Calculated properties

- clean C54 TiSi2(001) surface, C atom (bonded to 2 H and O, and to Si of the surface) of intact adsorbed HCHO, 0.64 nm⁻² coverage: r2SCAN+rVV10 (remark: the thin slab distorts; the surface is metastable, as it has a lower form) C-H bond length (min) 1.09 Å, longest C–H bond 1.12 Å, r(C-O) 1.44 Å, C–Si(surf) bond length 1.96 Å, height h above the top non-H atom of the adsorbate-free slab 1.7 Å
- InN (000-1) face covered with adsorbed hydrogen, reaction Al(CH3)3(g) + H* → Al(CH3)2* + CH4(g) (exchange with a surface group; the molecule's C atom bonds to the surface group's H atom, and the rest of the molecule stays on the surface) at a surface N atom, 75% H coverage of the top-layer atoms, lateral cell area 1.30 nm²: r2SCAN+rVV10 R(C-H) in the transition-state geometry, new bond 1.29 Å, d(Al–C) at the TS (bond cleaved) 2.34 Å, d(N–H) at the TS (bond cleaved) 1.48 Å, lower bound on the TS imaginary frequency 1116 cm-1